Simulation summary

compound & symmetry & system & theory & remark & result \\
\hline
the aqueous cleavage of the Si-O bond of SiH-O at a corner of the cage Si4O6, whose other corners bear H (a cluster model of hydrogen silsesquioxane) by water & - & 3 further explicit waters, in pure water, associative path & PBE0-D3(BJ)/SMD//B3LYP-D4 & this method missed its lab check & Gibbs energy of activation at 25 °C taken as the largest increase from the reactants or any preceding minimum 46.6 kJ/mol; log10(k$_{Eyring}$/s⁻¹) per bond at 25 °C in pure water 4.6 \\
clean (111) facet of Pt & - & tricarbonyl(trimethylenemethane)ruthenium adsorbed on a full inhibitor layer of butanethiol (bound by BuSH → C4H9S* + ½ H2; 5.4 per nm²), less one molecule per cell,, 1.67 nm² supercell & transition-state theory on r2SCAN+rVV10 & not checked against measurements; with estimated vibrations & 150 °C rate constant for desorption as the intact molecule, as log10(k/s⁻¹) 12.1 \\
aqueous oxidation of the Si-Si bond of SiF-Si at a corner of a ten-atom cage cut from silicon and capped with H, as on a (111) face (a cluster model of silicon) by HO2⁻ & - & reactants plus 3 explicit H2O, etchant conc. 1 M, multistep oxidative route & ωB97M-V/SMD//B3LYP-D4 & this method missed its lab check & ΔG of the reactant complex vs. separated reactants (25 °C) 15.7 kJ/mol; ΔG at 25 °C from the separated reactants to the first transition state (Si–O bond formation with hydrogen transfer) 45.0 kJ/mol; ΔG(INT1, adduct) at 25 °C relative to separated reactants -12.3 kJ/mol; relative free energy of the bond-cleaved second intermediate bearing a new group on its center (25 °C, sum of isolated reactants set to zero) 3.5 kJ/mol; Gibbs energy of the third transition state relative to the separated reactants (Si-O forms, O-O breaks and H transfer, 25 °C) 47.8 kJ/mol; ΔG$_{PC}$ relative to isolated reactants (T = 25 °C) -508.3 kJ/mol \\
gas-phase electron-impact dissociative ionization e + ReOBr → ReO⁺ + Br + 2e & - & - & ωB97M-V//ωB97X-D3(BJ) & not checked against measurements; a ground state's spin is unsure & thermochemical onset at 0 K 12.62 eV \\
unimolecular decomposition of WOF$_4$(AsH$_3$)(g) to WF$_4$(AsH$_3$)(g) and O(g) & - & - & PBE0-D3(BJ)//ωB97X-D3(BJ) & not checked against measurements & bond strength (BDE, 0 K) 7.00 eV \\
a free-standing (101) film of 5 cation layers cut from tetragonal (P42/nmc) Hf0.5Zr0.5O2 & - & indexed on a 3.6 × 3.6 × 5.2 Å cell, Hf and Zr in alternate planes, with 4 × (O added as a peroxide) on each face per 45 Å² cell & one-shot HSE06 on r2SCAN+rVV10 orbitals and geometries & not checked against measurements & energy of the parent bulk crystal relative to the bulk monoclinic (P21/c) phase 125.9 meV per cation \\
elementary step cyclo[CH(SiCl)CHCHCHCH]* → C5H5* + SiCl* on C49-TiSi$_2$(021) (Si termination, cell axes a < c < b) & - & - & harmonic transition-state theory on RPBE//rev-vdW-DF2 & - & log₁₀ of the forward rate constant k$_f$ (s⁻¹) at 200 °C 7.8; log₁₀ of the forward rate constant k$_f$ (s⁻¹) at 300 °C 8.9; log₁₀ of the forward rate constant k$_f$ (s⁻¹) at 400 °C 9.7; log10 of the reverse reaction rate per site in s⁻¹ at unit coverages and 300 °C 6.6 \\
binding of neutral C$_{10}$H$_{16}$N$_2$O$_8$ to [Hf(OH)$_4$(H$_2$O)$_2$] in water yielding [Hf(C$_{10}$H$_{12}$N$_2$O$_8$)(H$_2$O)$_2$] and 4 H$_2$O & - & ligand, in any protonation state: ethylenediaminetetraacetate & ωB97M-V/C-PCM//B3LYP-D4 with no outer waters & not checked against measurements, and ωB97M-V/SMD's mean absolute error on binding constants is 8.1 log units & base-10 logarithm of the equilibrium constant at 25 °C 40.2 \\
TiN & Fm-3m & Fe on N's site, rich limits set by the pure elements or spontaneous vacancies, ignoring other compounds & DFT-r2SCAN & not checked against measurements & solution energy of Fe under Ti-rich conditions, relative to bulk Fe 4.27 eV; solution energy of Fe under N-rich conditions, relative to bulk Fe 6.49 eV \\
SiC & P6$_3$mc, No. 186 & 1/3[1-100](0001) slip, 6H polytype, glide-set plane, electron-doped to a carrier density of 2×10²⁰ cm⁻³ & PBEsol on r2SCAN geometries & not checked against measurements & unstable stacking-fault energy, relaxed only along the normal 2957 mJ/m²; generalised stacking fault energy at complete slip, with relaxation restricted to the normal direction -8.6 mJ/m² \\
the third intermediate in the aqueous cleavage of the Zr-O bond of Zr(OH)3-OZr(OH)3 (a cluster model of ZrO2) by HF2⁻ & - & 3 further explicit waters, etchant at 1 mol/L, a path on which the metal first binds the new group; at this point: with the bond whole and a new group other than water on the metal & ωB97M-V/SMD//B3LYP-D4 & - & Wiberg bond index of the Zr–O bond to the leaving group 0.49; charge of the central Zr in Knizia's intrinsic atomic orbital scheme 1.79 e; leaving O atom charge (IAO) -0.83 e \\
wurtzite GaN co-doped with Ca (16.7% of cation sites) and Hf (16.7% of cation sites) & - & σ = 0, Ga$_{32}$Ca$_8$Hf$_8$N$_{48}$ SQS (one configuration), homogeneous P reversal, wurtzite → h-BN-like → inverted wurtzite & DFT (LDA) & the same calculation in r2SCAN+rVV10 missed its lab check; real films switch at far lower fields & forward-switching intrinsic E$_c$, from the steepest gradient of the energy–polarization path 20.6 MV/cm; intrinsic coercive field from the maximum slope of the switching path, backward 20.8 MV/cm \\
amorphous phase of InGaZnO$_4$ (3 K/ps quench) & - & H atom (neighbours In at 1.84 Å (which has 3 O), In at 1.96 Å (5 O); nearest O at 2.65 and 2.68 Å) at an O vacancy holding two H (charge +2; as one H on metal and a hydroxyl; the missing O was bonded to 2 In and 1 Zn; nearest metals In at 2.1 Å, Zn at 2.1 Å, In at 2.2 Å, Ga at 2.9 Å and Zn at 3.4 Å) & HSE06 on r2SCAN geometries & such values missed their lab check, which had only other elements; a learned potential made the glass & ²H C_Q 0.062 MHz; asymmetry η$_Q$ of the quadrupole coupling tensor 0.22 \\
clean (0001) facet of Ru & - & reaction Ru(chd)(CO)3 → Ru(chd)(CO)2* + CO* (Ru(chd)(CO)3 = tricarbonyl(1,3-cyclohexadiene)ruthenium) at a full inhibitor layer of (dimethylamino)trimethylsilane (bound by SiMe3(NMe2) → SiC5H14N* + ½ H2; 1.9 per nm²), less one molecule per cell,, supercell area 1.57 nm², p$_{gas}$ = 10 Pa & transition-state theory on optB88-vdW//r2SCAN+rVV10 & not checked against measurements; the inhibitors move aside, over an unknown barrier; with estimated vibrations & log10(r$_{net}$ / s⁻¹) per site at 150 °C, competing reactions neglected 4.2; log10(r$_{net}$ / s⁻¹) per site at 250 °C, competing reactions neglected 4.1; log10(r$_{net}$ / s⁻¹) per site at 350 °C, competing reactions neglected 4.1 \\
ferroelectric LiNbO3 & R3c & Ge on Nb's site & DFT-r2SCAN & - & d$_{min}$(Ge–O), q = +3 1.74 Å; Ge displacement from the ideal lattice site, charge state +3 0.71 Å; d$_{min}$(Ge–O), q = -1 1.86 Å; Ge displacement from the ideal lattice site, charge state -1 0.05 Å \\
the gas-phase dissociative ionization e⁻ + Mo(MeCp)(CO)2 → Mo(CO)2⁺ + MeCp + 2 e⁻ & - & - & B2GP-PLYP-D3(BJ)//ωB97X-D3(BJ) & not checked against measurements & thermochemical onset at 0 K 11.74 eV \\
fluorite-type In$_2$Au & - & relaxed using the r2SCAN functional & HSE06 + Boltzmann transport with a constant relaxation time & the same calculation in r2SCAN missed its lab check on Hall coefficients for a constant mean free path & ordinary Hall coefficient for ω$_{cτ}$ ≪ 1 at 295 K (R$_H$ < 0 for electrons) 1.06 ×10⁻¹⁰ m³/C \\
Sc-Ni-Sn compound ScNiSn & Pnma, No. 62 & r2SCAN cell and atomic positions, with c > a > b & r2SCAN+SOC & - & ballistic conductance per unit area across the (001) plane 0.312 ×10¹⁵ S/m²; ballistic conductance per unit area across the (100) plane 0.413 ×10¹⁵ S/m²; ballistic conductance per unit area across the (010) plane 0.504 ×10¹⁵ S/m²; ballistic conductance per unit area across the (110) plane 0.478 ×10¹⁵ S/m²; ballistic conductance per unit area across the (101) plane 0.383 ×10¹⁵ S/m²; ballistic conductance per unit area across the (011) plane 0.467 ×10¹⁵ S/m² \\
gas-phase EI fragmentation pathway GaCl$_2$(NSi$_2$H$_6$) + e⁻ → GaCl(NSi$_2$H$_6$) + Cl⁺ + 2e⁻ & - & - & CCSD(T)//ωB97X-D3(BJ) & not checked against measurements & thermochemical onset at 0 K 17.20 eV \\
H interstitial near the m-ZrO$_2$(001)/a-SiO$_2$ interface & - & in monoclinic-phase ZrO$_2$ at 4.7 Å from interface 1, the +1 state bonding to 1 O and the -1 state to 3 Zr & DFT-HSE06 & one site in one model; a metastable level; the H stays a proton, with its electrons on the stack's own atoms; this method missed its lab check & ε$_{vert}$(0→+1) − E$_{VBM}$(monoclinic ZrO$_2$) 3.97 eV; Franck-Condon shift in the final state of the 0 → +1 charge transition 0.96 eV; ΔQ between the relaxed geometries of charge states +1 and 0 2.2 amu^½ Å \\
AlI$_2$* + CoCl$_2$* → AlClI$_2$* + CoCl* on CoAl(110) (Al/Co termination) & - & - & harmonic transition-state theory on rev-vdW-DF2 & this method missed its lab check on barriers; a bond is so stretched that an adsorbate may be little more than its pieces; close to its periodic image, so may depend on the cell's size; only an estimate, as no saddle converged; further bonds break past the saddle & log₁₀(k$_1$/s⁻¹), forward step, per site with θ = 1 for each adsorbed reactant, T = 200 °C 13.0; log₁₀(k$_1$/s⁻¹), forward step, per site with θ = 1 for each adsorbed reactant, T = 300 °C 13.1; log₁₀(k$_1$/s⁻¹), forward step, per site with θ = 1 for each adsorbed reactant, T = 400 °C 13.1 \\
monoclinic HfO$_2$ & - & F interstitial defect adjacent to a H interstitial defect (F$_{\mathrm{i}}$–H$_{\mathrm{i}}$), total spin moment of 1 μB in the -1 charge state and 0 μB in the -2 charge state, with a metastable structure in the -1 charge state & DFT-r2SCAN & one charge is never the lowest (negative U); the pair isn't bound at some charges; such energies were too low in their lab check & vertical photoluminescence energy for electron capture at charge -1 0.52 eV; Franck-Condon photoionization energy for electron release from charge -2 3.97 eV \\
molybdenum silicide MoSi$_2$ & I4/mmm, No. 139 & isolated 2.96 nm thick (101) slab, 30-atomic-layer slab, Si-terminated on both sides, unrelaxed spacing of 0.99 Å to the subsurface Mo layer & PBEsol + non-self-consistent spin-orbit coupling on rescaled r2SCAN geometries & - & N(E$_F$) 0.230 states/(eV atom) \\
2H-WSe$_2$ (P63/mmc) containing 2.0×10²¹ cm⁻³ substitutional As_Se defects (6.25% of Se sites) & - & layered bulk crystal, periodic neutral dopants, pristine r2SCAN+rVV10 cell, no SOC & LAK on r2SCAN+rVV10 geometries & not checked against measurements & Fermi level position below the VBM in a rigid-band model of the undoped host with the same number of holes 0.466 eV; rigid-band DOS at E$_F$ of the host at the same p-type carrier concentration 1.1e+22 per eV per cm³ \\
Al$_2$O$_3$ on InGaZnO$_4$ (both amorphous) & - & Al atom (bonded to 4 O at 1.76 to 1.81 Å; 3.1 Å from the defect's centre; 1.2 Å into the amorphous Al2O3 from the interface) at an O vacancy (charge 0; 2.0 Å into the amorphous Al2O3 from the interface) in a stack & PBEsol ΔSCF on HSE06 geometries & atoms' shifts narrowly missed their lab check; one small model of the interface; includes a wider rearrangement of the stack; the frozen core made Al's shifts 12% off in test molecules & Al 2p binding energy shift arising from final-state effects, relative to the average line inside the amorphous Al$_2$O$_3$ in the absence of the defect -0.08 eV \\
N dangling bond (backed by two Si) with added H near the interface of SiO2 on Si3N4 & - & 0.4 Å into the a-Si$_3$N$_4$ from interface 1 & DFT-r2SCAN & one site in one model; shallow levels aren't counted; a lower structure may be missing & charge state stable throughout the band gap of amorphous Si$_3$N$_4$ 0.00 e \\
gas-phase reaction Rh(acac)(cod) → Rh(acac) + cod & - & acac: acetylacetonato, cod: 1,5-cyclooctadiene & PBE0-D3(BJ) & not checked against measurements; a ground state's spin is unsure & bond dissociation enthalpy at 298 K 370.4 kJ/mol; ΔS of reaction at T = 298 K and p = 1 bar 214 J/(mol K) \\
methylated amorphous SiO2 (a model of SiOCH), with 2.8 Si-CH3 and 1.4 OH per nm² & - & reaction MoOF4 → MoOF3* + F* (opening one of the surface's Si-O bonds), 1.45 nm² cell & rev-vdW-DF2//r2SCAN+rVV10 & not checked against measurements; one patch of a glass that a learned potential made; the slab may have a lower form & energy change of reaction from isolated reactants to adsorbed products 0.08 eV \\
gaseous RuOF3⁻ & - & singlet, anion of: trifluorooxoruthenium & ωB97X-D3(BJ) & a ground state's spin is unsure & R_Ru–O 1.640 Å; Ru–F distance (center to ligand) 1.929 Å; F–Ru–F interatomic angle 94 degrees; angle F-Ru-O 123 degrees \\
interstitial Cu in amorphous La$_2$Si$_2$O$_7$ & - & charge -1, Fermi level at the gap centre, ⟨lowest-energy site⟩ averaged over the simulation cells & DD-PBE0 on r2SCAN geometries & not checked against measurements; a learned potential made the glass & solution energy referenced to the isolated Cu atom 0.40 eV \\
Cu in place of one Si atom 5.3 Å below the Si-terminated ZrSi2(021) surface & - & axes c < a < b & RPBE on rescaled rev-vdW-DF2 geometries & the same calculation in rev-vdW-DF2 missed its lab check on pure metals & E$_{sub}$ (Cu replacing Si, solid Cu and Si as references) 0.94 eV \\
gas-phase reaction SeH(vinyl) → Se + C2H4 & - & - & ωB97M-V//PBE0-D3(BJ) & not checked against measurements & enthalpy change of the reaction at 298 K 151.7 kJ/mol; Gibbs free energy of reaction at 298 K and 1 bar 119 kJ/mol; Gibbs free energy of reaction at 500 K and 1 bar 97 kJ/mol; Gibbs free energy of reaction at 700 K and 1 bar 76 kJ/mol \\